[HSE] zinc-blende GaAs in F-43m, interstitial Co, charge +1, spin 1, about Td symmetry, nucleus: As with 4 Ga at 2.45 to 2.46 Å, 6.34 Å from the atom with the most spin, mean of 24 alike: arsenic-75 quadrupolar coupling constant C_Q = 3.58 MHz, η_Q = 0.82, site spin magnetisation (Voronoi-cell integration) = 0.001 electrons